Calculated properties

When Cs2Au (10-12) in P6_3/mmc, no. 194 is calculated with r²SCAN+rVV10, the surface energy is 0.1 J/m2.